First-principles data

We ran rVV10 on Bi3ScSe4Te2 (space group Cm) and found that its highest zone-center phonon frequency of the computed cell is 209.5 cm⁻¹. When MgPb4Se4S (space group Immm) is calculated with DFT-r2SCAN, the bulk modulus K is 53 GPa. We ran DFT (LDA) on MoCuAl2 intermetallic (space group P4/mmm) and found that its density of states within about 0.2 eV of the Fermi energy is 0.633 states/eV per atom, its mean carrier speed at the Fermi energy is 3.268 10⁵ m/s, its shear modulus (VRH average) is 83.12 GPa, its Hill-averaged Young's modulus is 214.7 GPa, its C11 is 231.4 GPa and its C12 is 143.9 GPa. We ran MACE-MPA-0 (machine-learned potential) on Zr6BSi2 (space group P-62m) and found that its shear modulus (VRH average) is 76.07 GPa, its Hill-averaged Young's modulus is 189.8 GPa, its C11 is 216.2 GPa, its C12 is 78.86 GPa, its C13 is 84.81 GPa and its C33 is 200.0 GPa. We ran TASK on the gold sulfide Au2S (space group Pn-3m) (uniaxial strain ε = +1.6% along [111]) and found that its calculated band-gap energy is 3.08 eV. When the zirconium bismuth antimonide Zr2BiSb (space group R3m) (uniaxial strain ε = -0.75% along [0001]) is calculated with DFT-r2SCAN, the volume per atom is 25.8 Å^3/atom. When Sn3PtS7Se (space group R3m) is calculated with DFT-PBEsol, the hole effective mass (harmonic mean over directions) is 0.880 m0, the shear modulus (VRH average) is 27.55 GPa, the Hill-averaged Young's modulus is 67.80 GPa, the C11 is 74.50 GPa and the C12 is 21.13 GPa. We ran DFT-r2SCAN on the mercury zinc sulfide Hg3Zn4S7 (space group I-4m2) and found that its enthalpy of formation is -0.65 eV/atom. We ran DFT-PBEsol on Zn3PtGa4 (space group P4/mmm) and found that its volume per atom is 15.6 Å^3/atom. We ran r2SCAN+SOC on hexagonal Pd2Ge (space group P-62m) and found that its enthalpy of formation is -0.52 eV/atom. We ran DFT-HSE06 on AlAsO4 (space group Cmmm) and found that its electron effective mass is 0.33 m0. We ran DFT-r2SCAN on AgAlGeSe4 (space group I-4) and found that its hole effective mass (harmonic mean over directions) is 1.158 m0. We ran PET-MAD-S 1.6 (machine-learned potential) on the indium gallium aluminum selenide In2GaAlSe4 (space group C2) ((001) biaxial strain, ε∥ = +4.5%, ε⊥ = 0) (remark: doubtful: it relaxed to a cell whose proportions differ from the given one's by over 8%) and found that its energy difference ΔE with respect to the unstrained lattice is 17.56 meV/atom and its avg. in-plane stress (+ = tension) is 1.995 GPa. We ran TASK on ScIn5N6 (space group P-4m2) and found that its hole effective mass (harmonic mean over directions) is 0.575 m0. We ran DFT-HSE06 on the niobium tungsten oxide NbWO5 (space group Amm2) and found that its density of states within about 0.2 eV of the Fermi energy is 0.205 states/eV per atom. When the niobium tungsten oxide NbWO4 (space group P-421m) is calculated with DFT-PBEsol (remark: without LO-TO splitting), the ω_max(Γ) is 759 cm⁻¹.